{"compound": "monoclinic Ga₂O₃", "system": "Ga vacancy defect adjacent to substitutional N on the O site, with the Ga site 4-coordinated by O (⟨d⟩ = 1.84 Å) and the O site 3-coordinated by Ga (⟨d⟩ = 1.87 Å), net spin moment 1 μ_B at q = +1, 2 μ_B at q = 0, q = +1 metastable", "method": "r2SCAN", "remark": "it has rearranged away from the named sites; the same atoms are lower as another defect; one charge is never the lowest (negative U); such energies were too low in their lab check", "vertical photoionization energy (electron release from charge 0) [eV]": 3.01}
{"compound": "GaN (0001) slab carrying 0.75 Cl per top Ga", "system": "reaction GaH* + Cl* + H2(g) → GaH2* + HCl(g) at a top Ga atom (originally bonded to 3 N and 2 Cl), lateral cell area of 1.05 nm²", "method": "rev-vdW-DF2//r2SCAN+rVV10", "remark": "not checked against measurements; a state may be metastable; the polar slab has an unscreened field", "reaction energy of the ligand's uptake [eV]": 3.81}
{"compound": "AlN", "system": "substitutional Hf on the Al site adjacent to substitutional Hf on the Al site, q = +1, S = 1/2, approximate Cs symmetry", "method": "DD-PBE0 on HSE06 geometries", "net spin on all the Al atoms [electrons]": 0.15, "net spin on all the Hf atoms [electrons]": 0.55, "net spin on all the N atoms [electrons]": 0.30}
{"compound": "monoclinic HfO2", "space_group": "P21/c", "system": "Ni on Hf's site, charge -2, 2 unpaired electrons", "method": "PBEsol", "on-site force constant of Ni (softest direction) [eV/Å²]": 7.3, "on-site force constant of Ni (intermediate direction) [eV/Å²]": 7.9, "on-site force constant of Ni (stiffest direction) [eV/Å²]": 12.8}
{"compound": "cubic NaCl", "space_group": "Fm-3m", "system": "tensile loading in the [100] direction, uniaxial stress state", "method": "r2SCAN", "remark": "past the first instability in r2SCAN", "distance between the Na-Cl neighbours that the load stretches most (at 14.4% tensile strain) [Å]": 3.201, "distance between the Na-Cl neighbours that the load stretches most (at 15% tensile strain) [Å]": 3.218, "distance between the Na-Cl neighbours that the load stretches most (at 15.6% tensile strain) [Å]": 3.236, "distance between the Na-Cl neighbours that the load stretches most (at 16.2% tensile strain) [Å]": 3.253, "distance between the Na-Cl neighbours that the load stretches most (at 17.5% tensile strain) [Å]": 3.288, "distance between the Na-Cl neighbours that the load stretches most (at 20% tensile strain) [Å]": 3.358}
{"compound": "Pt thermal ALD on Pt(111) with PtF₆ as the precursor and CH₃OH as the co-reactant", "system": "doses: 10 Pa for 2 s then 100 Pa for 10 s, with 5 s purges", "method": "a mean-field microkinetic model on r2SCAN+rVV10//rev-vdW-DF2 (worse than guessing on published processes)", "remark": "this model missed its lab check; depends on steps whose barriers are unknown; etching, with solid C favoured; that may be false, as this functional puts deposition too far uphill; not yet steady", "net Pt growth per cycle (400 °C) [atoms/nm²]": -1.0}
{"compound": "surface reaction CpAl(CH₃CH(CH₂)CH₃)2(ads) → Al(CH₃CH(CH₂)CH₃)2(ads) + Cp(ads) on Al/Rh-terminated RhAl(110)", "method": "harmonic transition-state theory on rev-vdW-DF2", "remark": "this method missed its lab check on barriers; an adsorbate's ring lies on the surface, and has nearly left its metal; no saddle was found on the path", "log10 of the forward rate constant in s⁻¹ (200 °C)": 12.9, "log10 of the forward rate constant in s⁻¹ (300 °C)": 13.0, "log10 of the forward rate constant in s⁻¹ (400 °C)": 13.0}
{"compound": "amorphous In-Zn oxide (In:Zn = 1:3)", "system": "O atom (neighbours Zn at 1.88 Å (which has 4 O), Zn at 1.94 Å (4 O), Zn at 1.97 Å (4 O), Zn at 1.99 Å (4 O)), defect-free, quenched sample 6", "method": "HSE06 ΔSCF on r2SCAN geometries", "remark": "not checked against measurements; a learned potential made the glass", "core-level O 1s binding-energy shift (relative to its element's mean in the defect-free film) [eV]": 0.38}
{"compound": "clean Ta(110)", "system": "Mo atom (bonded to 6 C, and to 2 Ta of the surface) of intact adsorbed Mo(CO)6, adsorbed at a surface density of 0.81 × 10¹⁴ per cm²", "method": "r2SCAN ΔSCF on r2SCAN+rVV10 geometries", "remark": "its lab check passed, but had no case like this; its calibration, in a metal, may not carry over; less sure for a transition metal in a compound", "core-level Mo 3d5/2 binding energy (from the Fermi level, calibrated to one measured line) [eV]": 228.11}
{"compound": "free-standing ZrO₂ slab (parent phase: polar orthorhombic Pca21, orientation: (101), cation layers: 8)", "system": "polar axis c, 1 O²⁻ added on the positive face and 1 O²⁻ removed from the negative face per 37 Å² cell", "method": "LDA on r2SCAN+rVV10 geometries", "remark": "not checked against measurements; includes the effect of the field from its faces' net charge; the bare film is only metastable", "energy change from the bare film (per pair of charges put on the faces, negative if favorable) [eV]": -0.485}
{"compound": "rutile GeO₂", "space_group": "P4₂/mnm", "system": "substitutional Ni on the Ge site, charge 0, atom: O with 1 Ni at 1.87 Å and 2 Ge at 1.87 to 1.91 Å, 1.9 Å from the defect", "method": "r2SCAN", "Bader charge of O (ground state) [e]": -1.13, "change in the Bader charge of O (from the perfect crystal) [e]": 0.16}
{"compound": "4H-SiC", "system": "substitutional P on the C site adjacent to substitutional As on the Si site, at the hexagonal C site and the quasi-cubic Si site, total magnetic moment 0 μB (charge +2) and 1 μB (charge +1), metastable state of charge +2", "method": "DD-r2SCAN", "remark": "the same atoms are lower as another defect; one charge is never the lowest (negative U); the pair isn't bound at some charges", "mass-weighted displacement ΔQ between the charge states (+2/+1) [amu^½ Å]": 2.27, "largest displacement of an atom between the charge states (+2/+1) [Å]": 0.23}